r²SCAN run on tantalum dioxyfluoride (space group No. 123) finished: magnetic moment = 0.0 μ_B/atom
r2SCAN+rVV10 run on Tl2PbHgTe4 (space group No. 21) finished: magnetic moment = 0.0 μ_B/atom
r²SCAN run on Bi2Mg3Al2Te3 (space group No. 44) finished: magnetic moment = 0.0 μ_B/atom
HSE06 run on elpasolite Cs2NaScBr6 finished: magnetic moment = 0.0 μ_B/atom
r2SCAN+rVV10 run on SrLaO2Cl (space group Cmcm) finished: magnetic moment = 0.0 μ_B/atom
PBE run on Ta3Os (space group I4/mmm) finished: magnetic moment = 0.0 μ_B/atom
PBE0 run on cubic perovskite sodium trifluoroberyllate finished: magnetic moment = 0.0 μ_B/atom
r²SCAN run on Ag2Nb4O11 (space group No. 12) finished: magnetic moment = 0.0 μ_B/atom
r2SCAN+U run on KPdCrF6 (space group P4/nmm) (remark: the magnetic order is undecided) finished: magnetic moment = 0.6 μ_B/atom
PBE run on Cs4SrSb2 (space group No. 122) finished: magnetic moment = 0.0 μ_B/atom
PBE run on Np2Rh10As7 (space group No. 139) finished: magnetic moment = 0.0 μ_B/atom
PBE run on TaMnP (space group No. 62) finished: magnetic moment = 0.0 μ_B/atom
r²SCAN run on K2NiF4-type potassium tetrafluorocobaltate(II) (space group No. 139) finished: magnetic moment = 0.0 μ_B/atom
vdW-DF-cx run on ordered PbZr0.5Ti0.5O3 (space group No. 160) finished: magnetic moment = 0.0 μ_B/atom
r²SCAN run on CsAgSiCl6 (space group P-1) finished: magnetic moment = 0.0 μ_B/atom
r2SCAN+U+rVV10 run on MnReI6 (space group No. 189) finished: magnetic moment = 0.0 μ_B/atom
HSEsol run on Sr2SbCl (space group No. 141) finished: magnetic moment = 0.0 μ_B/atom
r2SCAN+U run on KNaFeO3 (space group Cmcm) finished: magnetic moment = 0.0 μ_B/atom
r²SCAN run on Rh9H (space group No. 139) finished: magnetic moment = 0.0 μ_B/atom
PBE run on Tl2MnCl6 (space group No. 225) finished: magnetic moment = 0.0 μ_B/atom
r2SCAN+rVV10 run on RhPtAg2Cd4 (space group No. 123) finished: magnetic moment = 0.0 μ_B/atom
r2SCAN+rVV10 run on Cu2CrSe4 (space group No. 111) finished: magnetic moment = 0.0 μ_B/atom
PBE run on Cs2ZrTe2S (space group No. 63) finished: magnetic moment = 0.0 μ_B/atom
r²SCAN run on ZrAg2Cd (space group No. 225) finished: magnetic moment = 0.0 μ_B/atom